Computed values

compound; space group; functional; incompressibility [GPa]
YCoSn2; Cmcm; r2SCAN; 87